Pt₃TeSe₂S₃ (Cm, #8) was studied in vdW-DF-C09, where its electronic DOS in a window of about ±0.4 eV centered on the Fermi energy equals 0.217 states/eV per atom.
Within rev-vdW-DF2, a neutral Mg-on-In antisite (4-fold site) in MgSnIn4Se8 (R3m) (28-atom cell) is found to have an electronic DOS in a window of about ±0.4 eV centered on the Fermi energy of 0.198 states/eV per atom.